DFT results

With HSE06-D3(BJ)//r²SCAN+rVV10, we obtain for the etch step *GaCl + *N + HF(g) + H2O(g) → *GaCl-F + *N-H + H2O(g), where F is shared with Ga and Ga (HF splitting its H-F bond over GaCl and N, with H2O as the proton's relay) on GaN(0001) with three Cl for every four top Ga atoms (initial d(N–Ga) = 1.93, 1.94, 1.95, 1.98 Å at one N site, 1.05 nm² supercell) (remark: not checked against measurements; a higher saddle may lie on the way; other bonds change too; the polar slab has an unscreened field; the product isn't quite the equation's; the saddle covers only a later part of the step; the saddle covers only part of the step) a reverse barrier (from the adsorbed products) of 0.88 eV.

With rev-vdW-DF2, we obtain for CH2 adsorbed on Ru(0001) with an Cl precoverage of 5.9 nm⁻² (slab cell with a surface area of 1.02 nm²) (remark: this method missed its lab check on clean surfaces) a formation energy (against CH4(g) and H2(g)) of 0.72 eV and a change in adsorption energy from the clean surface (positive if weaker) of 0.31 eV.

Calculations on interstitial W in amorphous Al3O3N (EF = Eg/2 above the VBM) with DD-PBE0 on r²SCAN geometries (remark: not checked against measurements; a learned potential made the glass; a higher charge may be more stable) yield a most stable charge state of 3 e.

With HSE06 on r²SCAN geometries, we obtain for an O atom (bonded to 2 Ga and 1 Zn; 2.88 Å from the defect) at an O vacancy holding two H (charge 0; as two H on metals; the missing O was bonded to 2 Ga and 1 Zn; nearest metals Ga at 1.7 Å, Ga at 1.9 Å, Zn at 2.0 Å, Zn at 3.0 Å and Ga at 3.1 Å) in amorphous Ga-Zn oxide (Ga:Zn = 2:1) (remark: such values missed their lab check; a learned potential made the glass) a quadrupole coupling C_Q of ¹⁷O of 6.35 MHz.

Calculations on a neutral Ru monovacancy (VRu) in RuSi in Pm-3m, No. 221 (rich limits from the elemental reference phases or the onset of spontaneous vacancy formation, neglecting secondary compound phases) with r²SCAN (remark: not checked against measurements) yield a formation energy (Ru-rich) of 0.95 eV and a formation energy (Si-rich) of 0.68 eV.

Calculations on a C substitutional on O (CO) in hexagonal La2O3 in P-3m1, No. 164 (total magnetic moment 2 μB for q = +2 and 1 μB for q = +1) with r²SCAN (remark: one charge is never the lowest (negative U); such barriers missed their lab check, and real ones can be far lower) yield a Marcus capture barrier (electron capture at charge +2) of 0.25 eV.

With HSE06 ΔSCF on r²SCAN geometries, we obtain for a Zn atom (neighbours O at 1.86, 1.94, 1.97 and 2.06 Å; nearest metal In at 2.96 Å; 2.44 Å from the defect) at interstitial H (charge +1; as a hydroxyl; nearest metals Zn at 2.4 Å, Zn at 2.4 Å, Zn at 2.6 Å, Zn at 2.6 Å and In at 2.6 Å) in amorphous In-Zn-O with In:Zn = 1:3 (remark: not checked against measurements; a learned potential made the glass; without the cell's charged background, about 0.2 eV higher per unit of positive charge) a core-level Zn 2p binding-energy shift (relative to its element's mean in the defect-free film) of 0.15 eV.

With ωB97M-V/SMD//B3LYP-D4, we obtain for the aqueous reaction of HF with HfF3-NH2 (a model cluster for the oxidised surface of hafnium nitride) that breaks the Hf–N bond (3 added explicit waters, c(etchant) = 1 mol/L, via initial addition of the new group to the metal) (remark: this method missed its lab check; the metal has fewer neighbors than in many solids, so may react far more easily than its film; the metal may hold too few waters; ωB97M-V's barriers on metals are below measured ones) a Gibbs energy barrier at 25 °C (largest rise from the reactants or any minimum reached first) of 43.2 kJ/mol and a log10 of the Eyring rate per bond in s⁻¹ (25 °C, 1 mol/L of etchant) of 5.2.

Calculations on the CH3CH(CH3)NCCH3* → CH3C(CH3)NCCH3* + H* step on the (101) face of Al/Cu-terminated θ-CuAl2 with rev-vdW-DF2 (remark: this method missed its lab check) yield an activation barrier from the adsorbed reactant of 1.37 eV.

Calculations on the reaction 1/2 O2(g) → O(surface) on reconstructed clean C54-TiSi2(001) after adsorption of 11.5 O per nm² (1.57 nm² slab cell) with rev-vdW-DF2//r²SCAN+rVV10 (remark: not checked against measurements; a rebuilt layer, which a real surface needn't reach; r2SCAN+rVV10's magnetism here may be an artefact) yield a mean reaction energy (from zero up to this coverage) of -4.04 eV and a mean reaction energy (from 7.7 per nm² up to this coverage) of -4.01 eV.

With GGA-PBEsol, we obtain for the band of the symmetric Mo-O stretch of O bonded to Mo (one mode per cell) at the reacting site after the step O-H* + MoO2Cl2 → O-MoO2Cl* + HCl on OH-terminated Si(111) (one OH per surface Si atom) (1.2 nm² per periodic cell) (remark: not checked against measurements; an idealized termination; the product may have lower forms) an infrared intensity (per cell, field normal to the surface) of 0.0 km/mol.

Calculations on the gas-phase reaction of Ti(CH3)Cl3 with HN(CH3)2 to form Ti(N(CH3)2)Cl3 by proton transfer and CH4 elimination with PBE0-D3(BJ)//ωB97X-D3(BJ) (remark: the same calculation in ωB97M-V missed its lab check on activation energies) yield an activation enthalpy at 298 K (from separated reactants, singlet path) of 38.6 kJ/mol.

With HSE06//r²SCAN+rVV10, we obtain for rearranged bare monoclinic ZrO2(001) after replacement of 5.6 O/nm² with 2 F each (1.07 nm² slab cell) a highest occupied level of the slab's upper half (relative to vacuum) of -9.75 eV and a lowest unoccupied level of the slab's upper half (relative to vacuum) of -3.99 eV.

Calculations on O diffusion along the Σ17 (410)[001] symmetric tilt grain boundary in fcc Cu with RPBE (remark: the same calculation in r2SCAN missed its lab check) yield an activation energy including any defect formation (along [001]) of 0.33 eV, an activation energy including any defect formation (along [1-40]) of 1.06 eV, an activation energy in the easiest direction minus the bulk's of -0.14 eV and an activation energy in the easiest direction minus the bulk's, plus the segregation energy of -1.24 eV.

With HSE06+D3(BJ), we obtain for sulfur on the oxygen site near the a-HfO2/1L-WS2 interface (3.0 Å deep in the a-HfO2 layer measured from interface 1, bonded to 3 Hf) (remark: one site in one model; a metastable level; includes a wider rearrangement of the stack; not converged with the cell's size; this method missed its lab check) a transition level above valence band of monolayer WS2 (+4/+3) of 1.85 eV, a transition level below conduction band of monolayer WS2 (+4/+3) of 0.22 eV, a transition level above valence band of amorphous HfO2 (+4/+3) of 3.13 eV, a transition level below conduction band of amorphous HfO2 (+4/+3) of 2.43 eV, a transition level above valence band of monolayer WS2 (+3/+2) of 0.12 eV and a transition level below conduction band of monolayer WS2 (+3/+2) of 1.95 eV.

Calculations on the reaction SiH(NMe2)3 → SiH(NMe2)2* + NMe2* (dissociative adsorption) on bare (10-10) surface of wurtzite ZnO (in-plane supercell area 1.34 nm²) with r²SCAN+rVV10 (remark: this method missed its lab check on barriers; a lower path may exist; crowded by its periodic images; the saddle may be that of another motion) yield an activation barrier (from the adsorbed state) of 0.35 eV, a transition-state energy (relative to the separated reactants) of -2.11 eV, a reverse barrier of 0.02 eV and an overall barrier (largest rise from any state to a later one) of 0.35 eV.

Calculations on an O atom (bonded to 1 In and 2 Ga at 1.82 to 2.32 Å) in amorphous In-Ga-Zn-O (In:Ga:Zn = 1:2:1) (pristine structure from quench run 7) with r²SCAN (remark: such values missed their lab check; a learned potential made the glass) yield a quadrupole coupling C_Q of ¹⁷O of 5.74 MHz and a field-gradient asymmetry η of 0.59.

With ωB97M-V/SMD//B3LYP-D4, we obtain for the aqueous cleavage of the Hf-O bond of Hf(OH)F2-OHf(OH)3 (a cluster model of HfO2) by H2O2 (keeping its O-O bond) (3 further explicit waters, etchant at 1 mol/L, a path on which the metal first binds the new group) (remark: this method missed its lab check; includes the metal's uptake of water; the metal may hold too few waters; forms with a further bridge, which can be much lower, were left out) a Gibbs energy of the reactant complex relative to the separated reactants (25 °C) of -98.7 kJ/mol, a Gibbs energy of the first transition state relative to the separated reactants (Hf-O forms, 25 °C) of -80.7 kJ/mol, a Gibbs energy of the first intermediate relative to the separated reactants (with the bond whole and a new group other than water on the metal, 25 °C) of -115.3 kJ/mol, a Gibbs energy of the second intermediate relative to the separated reactants (with the bond whole and a new group other than water on the metal, 25 °C) of -140.1 kJ/mol, a Gibbs energy of the third transition state relative to the separated reactants (Hf-O breaks, 25 °C) of -72.6 kJ/mol and a Gibbs energy of the product complex relative to the separated reactants (25 °C) of -95.5 kJ/mol.

With HISS + one-dimensional multiphonon theory with HSE06 coupling, we obtain for a Fe substitutional on Sn (FeSn) in rutile SnO2 (total magnetic moment 3 μB for q = +1 and 4 μB for q = 0) (remark: a lower electronic state was found; other routes probably dominate; such values missed their lab check badly, and real capture can be far faster) a direct multiphonon capture cross-section at 300 K (hole capture at charge 0) of 1.6e-17 cm².

With RPBE//r²SCAN+rVV10, we obtain for the reaction OH* + H* → H2O(g) (recombinative desorption) at two neighbouring top atoms (Al-OH and Al-H) on AlN(0001) with co-adsorbed H on surrounding sites (3/4 ML H, 1.00 nm² supercell) (remark: r2SCAN+rVV10 missed its lab check on barriers; a higher saddle may lie on the way) an activation barrier of 2.10 eV, a reverse barrier (from the adsorbed products) of 0.08 eV and an overall barrier (largest rise from any state to a later one, desorption included) of 3.25 eV.

Calculations on Al-terminated θ-CuAl2(001)/O-terminated α-quartz SiO2(0001) coincidence interface with Co on the Al site (substituting for Al 1.7 Å from the interface plane, one solute atom per 1.08 nm², matched at 3:5 surface cells, rotated by 15°, SiO2 strained by 3.5% and -0.4%) with r²SCAN (remark: not checked against measurements; an idealized interface, with no sites tried inside the SiO2; the partner has distorted; may depend strongly on the coverage; the solute relaxes over 1 Å off that site) yield a segregation energy from a substitutional site in bulk CuAl2 (negative if bound) of -0.61 eV.

With HSE06 on r²SCAN geometries, we obtain for an O atom (bonded to 3 In at 2.03 to 2.12 Å) in amorphous In-Ga-Zn-O (In:Ga:Zn = 3:2:1) (pristine structure from quench run 6) (remark: such values missed their lab check; a learned potential made the glass; the sign means little, as η is near 1) a quadrupole coupling C_Q of ¹⁷O of 5.28 MHz.

With HSE06, we obtain for Br on Se's site in Ge4SeS3 in P-1 (an ordered alloy) a distance from the Br atom to its nearest neighbour, Ge (charge +1) of 2.65 Å, a displacement of the Br atom from the lattice site (charge +1) of 0.06 Å, a distance from the Br atom to its nearest neighbour, Ge (charge -1) of 2.52 Å and a displacement of the Br atom from the lattice site (charge -1) of 0.09 Å.

With HSE06 on r²SCAN geometries, we obtain for an O atom (bonded to 1 In and 3 Zn; 3.35 Å from the defect) at interstitial H (charge +1; as a hydroxyl; nearest metals Zn at 2.5 Å, In at 2.6 Å, In at 2.7 Å, Zn at 2.9 Å and In at 3.1 Å) in amorphous In-Ga-Zn-O (In:Ga:Zn = 2:1:2) (remark: such values missed their lab check; a learned potential made the glass) a quadrupole coupling C_Q of ¹⁷O of -3.53 MHz.

With PBE0-D3(BJ)/SMD//B3LYP-D4, we obtain for the aqueous cleavage of the Si-Si bond of SiF3-SiF3 (a cluster model of silicon) by HF (3 further explicit waters, etchant at 1 mol/L, associative path) (remark: this method missed its lab check) a Gibbs energy of the reactant complex relative to the separated reactants (25 °C) of 5.2 kJ/mol, a Gibbs energy of the first transition state relative to the separated reactants (Si-F forms and H transfer, 25 °C) of 8.3 kJ/mol, a Gibbs energy of the first intermediate relative to the separated reactants (adduct, 25 °C) of -27.2 kJ/mol, a Gibbs energy of the second intermediate relative to the separated reactants (with the bond broken and a new group on the center, 25 °C) of 27.6 kJ/mol and a Gibbs energy of the product complex relative to the separated reactants (25 °C) of -114.3 kJ/mol.

With PBEsol ΔSCF on r²SCAN+rVV10 geometries, we obtain for an O atom (in C5O5W; bonded to C; O-C 1.16 Å; one of 4 alike) of the adsorbed product of the step W(CO)6 → W(CO)5* + CO* on pristine platinum (111) substrate (adsorbed at a surface density of 0.94 × 10¹⁴ per cm²) (remark: its lab check passed, but had no case like this; the program warned about the relaxation's electronic state; the product may have lower forms) a core-level O 1s binding energy (from the Fermi level, calibrated to one measured line) of 531.03 eV.

Calculations on cyclo[C(CH3)(SiCl)CHCHCHCH]* → (MeCp)* + SiCl* on the Si-terminated ZrSi2(021) surface (axes c < a < b) with RPBE//rev-vdW-DF2 (remark: not checked against measurements) yield a reaction energy (each species adsorbed separately) of -0.99 eV.

Calculations on the reaction Al(N(CH3)2)2(MeCp)* → Al(N(CH3)2)2* + (MeCp)* on Al-terminated D023-ZrAl3(110) with rev-vdW-DF2 (remark: this method missed its lab check) yield an activation barrier from the adsorbed reactant of 0.47 eV and an energy of the transition state relative to the gas-phase reactant of -2.63 eV.

With r²SCAN, we obtain for an O atom (neighbours Ga at 1.85 Å (which has 4 O), Ga at 1.94 Å (4 O), Ga at 2.00 Å (5 O), Zn at 2.13 Å (4 O); 3.28 Å from the defect) at an O vacancy (charge +2; the missing O was bonded to 2 Ga and 1 Zn; nearest metals Ga at 2.7 Å, Ga at 3.2 Å, Ga at 3.3 Å, Zn at 3.4 Å and Ga at 3.5 Å) in amorphous Ga-Zn oxide (Ga:Zn = 1:1) (remark: such values missed their lab check; a learned potential made the glass; includes a lasting rearrangement of the glass; the sign means little, as η is near 1) a quadrupole coupling C_Q of ¹⁷O of 2.08 MHz and a field-gradient asymmetry η of 0.84.

With transition-state theory on HSE06-D3(BJ)//r²SCAN+rVV10 with a ωB97M-V cluster correction, we obtain for the etch step (*Ge)SiH3 + HF(g) → *GeH + SiH3F(g) (HF breaking the last Si-Ge back bond) on Ge(111):H (1 H per top Ge) (A_cell = 1.25 nm²) (remark: r2SCAN+rVV10 missed its lab check on barriers) a log10 of the rate of crossing the barrier in s⁻¹ (from the gas at 1 Torr, per free site, 25 °C) of -21.7, a log10 of the rate of crossing the barrier in s⁻¹ (from the gas at 1 Torr, per free site, 250 °C) of -11.3, a log10 of the rate of crossing the barrier in s⁻¹ (from the gas at 1 Torr, per free site, 600 °C) of -5.7 and a log10 of the rate constant of crossing the barrier in s⁻¹ (from the adsorbed state, 25 °C) of -13.9.

Calculations on the reaction Ni(CH2CHCH2)(Cp)* → Ni(cyclo[CCHCHCHCH])(CH2CHCH2)* + H* on Al-terminated Ni2Al3(10-11) with harmonic transition-state theory on RPBE//rev-vdW-DF2 (remark: an adsorbate's ring lies on the surface, and has nearly left its metal; the path may rise further; only an estimate, as no saddle converged) yield a log10 of the backward rate constant in s⁻¹ (300 °C, per site at unit coverages) of -7.5.

Calculations on a Ba substitutional on In (BaIn) in cubic In2O3 (S6 site of the In sublattice, net charge -1, ignoring scattering by free electrons and holes) with PBEsol (partly with r²SCAN force constants) + T-matrix and Boltzmann transport (remark: the same calculation in r2SCAN missed its lab check on dopants that give free carriers; the defect's scattering is probably a little low; rough, as an atom is too loosely held to be harmonic) yield a lattice thermal conductivity at 300 K (1e17 defects/cm³) of 12.8 W/(m K), a lattice thermal conductivity at 300 K (1e18 defects/cm³) of 12.6 W/(m K), a lattice thermal conductivity at 300 K (1e19 defects/cm³) of 11.7 W/(m K), a lattice thermal conductivity at 300 K (1e20 defects/cm³) of 9.12 W/(m K) and a lattice thermal conductivity at 300 K (1e21 defects/cm³) of 4.93 W/(m K).